DFT results

TiSi2O6 (space group C2, no. 5); r2SCAN; orientationally averaged effective hole mass (harmonic average): 2.760 mₑ